Calculated properties

Task: estimate the r2SCAN result for rhombohedral ZrSc2NaO2N2 (space group R-3m) (spin polarisation off).
Answer: shear modulus of elasticity 109 GPa and modulus of elasticity 264 GPa

Task: estimate the r2SCAN+rVV10 result for hexagonal In2Ba3Ge2Br2 (space group P63/mmc).
Answer: B_0 24 GPa

Task: estimate the r2SCAN result for Y3O3TeI (space group P4/nmm).
Answer: B_0 40 GPa

Task: estimate the PBEsol result for orthorhombic ReTa3 (space group Immm).
Answer: D_calc 18.12 g/cm3, energy relative to competing phases 8 meV per atom and N(E_F) 0.69 per eV per atom